Simulation summary

zinc-blende ZnTe, V_Zn× center, 32-atom simulation cell by revPBE (remark: doubtful: the moment doesn't fit the electron count, so bands are partly filled on this k-mesh) => net spin moment of the cell 0.859 μB, largest spin moment on one atom 0.112 μB
K3SbTe4 [I-43m, cubic], P_Te center, site fraction 1/16 by LDA => net spin moment of the cell 0.999 μB, largest spin moment on one atom 0.684 μB
In2GaP3 [P3m1, trigonal], P_i× center, 24-atom simulation cell by LDA (remark: doubtful) => net spin moment of the cell 0.120 μB, largest spin moment on one atom 0.044 μB
3C-gallium phosphide, Si_Ga center, 12.5% Si substitution by revTPSS (remark: doubtful) => net spin moment of the cell 0.028 μB, largest spin moment on one atom 0.001 μB
GaAl5As6 [P3m1, trigonal], Ga_As× center (site 1 of 6), 48-atom simulation cell by SCAN (remark: doubtful) => net spin moment of the cell 0.222 μB, largest spin moment on one atom 0.026 μB
GaAl3PAs3 [R3m], Si substituting for Ga, 1 in 4 by LDA (remark: doubtful) => net spin moment of the cell 0.000 μB, largest spin moment on one atom 0.000 μB
potassium tetrafluoroaurate [I4/mcm, tetragonal], V_F× center, 24-atom simulation cell by PBE => net spin moment of the cell 1 μB, largest spin moment on one atom 0.368 μB
corundum-type indium oxide [R-3c, rhombohedral], N_O center, 16.7% N substitution by PBEsol => net spin moment of the cell 1 μB, largest spin moment on one atom 0.511 μB
silica [P213, cubic], V_Si× center (site 1 of 2), 24-atom simulation cell by r²SCAN+rVV10 => net spin moment of the cell 4 μB, largest spin moment on one atom 0.742 μB
Zn5S3Se2 [I-4m2, tetragonal], Ga_Zn center (next to 4 S), site fraction 1/25 by r2SCAN (remark: doubtful: the moment doesn't fit the electron count, so bands are partly filled on this k-mesh) => net spin moment of the cell 0.750 μB, largest spin moment on one atom 0.175 μB
YLuTa2O8 [C2, monoclinic], W_Ta center (site 1 of 2), site fraction 1/4 by SCAN => net spin moment of the cell 1 μB, largest spin moment on one atom 0.732 μB
O3-type sodium chromium disulfide [R-3m, rhombohedral], V_Cr× center, 28-atom simulation cell by LDA => net spin moment of the cell 15 μB, largest spin moment on one atom 2.565 μB
Na2TaNbO6 [R3, rhombohedral], Ta_i× center, 40-atom simulation cell by r2SCAN => net spin moment of the cell 1 μB, largest spin moment on one atom 0.490 μB
Ga5AlP6 [P3m1, trigonal], Sn_Ga center (site 3 of 5), 20% Sn substitution by r2SCAN (remark: doubtful) => net spin moment of the cell 0.946 μB
GaAlO3 [Cm], N substituting for O (next to 3 Ga), 16.7% N by rSCAN => net spin moment of the cell 1 μB, largest spin moment on one atom 0.598 μB
lithium metasilicate [Cmc21, orthorhombic], V_Si× center, 36-atom simulation cell by PBEsol => net spin moment of the cell 2 μB, largest spin moment on one atom 0.720 μB
ScInAl2N4 [Pm, monoclinic], Ge_N center (next to 3 Al and 1 In), site fraction 1/16 by optB88-vdW => net spin moment of the cell 1 μB, largest spin moment on one atom 0.382 μB
SrTiGeO5 [P21/c, monoclinic], Ga_Ge center, site fraction 1/4 by revPBE => net spin moment of the cell 0.999 μB, largest spin moment on one atom 0.244 μB
M'-yttrium tantalate, Y_Ta× center, 24-atom simulation cell by PW91 => net spin moment of the cell 2 μB, largest spin moment on one atom 0.474 μB
gamma-tin nitride, V_N× center, 28-atom simulation cell by WC (remark: doubtful) => net spin moment of the cell 0.334 μB, largest spin moment on one atom 0.053 μB
tetragonal BiOBr [P4/nmm], neutral Br vacancy, 24-atom cell by r²SCAN+D3(BJ) (remark: doubtful: the moment doesn't fit the electron count, so bands are partly filled on this k-mesh) => net spin moment of the cell 0.777 μB, largest spin moment on one atom 0.052 μB
MnSbSe2I [C2/m, monoclinic], Sn_Sb center, 25% Sn substitution by r2SCAN => net spin moment of the cell 19 μB, largest spin moment on one atom 4.403 μB
NaV3O8 [P21/m], Hf substituting for V (5-fold site), 16.7% Hf by PBEsol => net spin moment of the cell 1 μB, largest spin moment on one atom 0.417 μB
chalcopyrite magnesium silicon nitride, V_Si× center, 32-atom simulation cell by PBEsol => net spin moment of the cell 3.997 μB, largest spin moment on one atom 0.527 μB
MnZnS2 [Cm, monoclinic], Zn_i× center, 32-atom simulation cell by PBE => net spin moment of the cell 2 μB, largest spin moment on one atom 3.898 μB
nickel orthotitanate [Fd-3m, cubic], Al_Ti center, 12.5% Al substitution by PBEsol (remark: doubtful) => net spin moment of the cell 30.99 μB
Ge5SiN8 [I-4], neutral Ge vacancy (site 2 of 2), 28-atom cell by PBE => net spin moment of the cell 4 μB
CaZn3O4 [Amm2], N substituting for O (next to 2 Ca and 2 Zn), 25% N by PBEsol => net spin moment of the cell 1 μB, largest spin moment on one atom 0.575 μB
Si5GeN8 [Pm, monoclinic], C_N center (site 8 of 8), 6.25% C substitution by SCAN => net spin moment of the cell 1 μB, largest spin moment on one atom 0.391 μB
PbSnTe2 [R-3m, rhombohedral], Sn_Te× center, 28-atom simulation cell by HSE06 (remark: doubtful) => net spin moment of the cell 0.000 μB
Ba2HfO4 [I4/mmm, tetragonal], Cu_i× center, 35-atom simulation cell by PBE+U (remark: doubtful: the moment doesn't fit the electron count, so bands are partly filled on this k-mesh) => net spin moment of the cell 0.610 μB, largest spin moment on one atom 0.050 μB
AlB5N6 [Cm, monoclinic], C_N center (site 2 of 6), site fraction 1/18 by r²SCAN+rVV10 (remark: doubtful) => net spin moment of the cell 1 μB